First-principles data

Q: What does r2SCAN meta-GGA give for gallium-site barium in luzonite AlGa3As4 (#215) (alloy with an ordered atomic arrangement)?
A: The nearest-neighbour distance dNN of Ba (neighbour: As), charge +1 is 2.88 Å, the off-center distance of the Ba dopant, charge state +1 is 1.03 Å, the nearest-neighbour distance dNN of Ba (neighbour: As), charge 0 is 2.95 Å, the off-center distance of the Ba dopant, charge state 0 is 0.94 Å, the nearest-neighbour distance dNN of Ba (neighbour: As), charge -1 is 2.99 Å and the off-center distance of the Ba dopant, charge state -1 is 0.72 Å.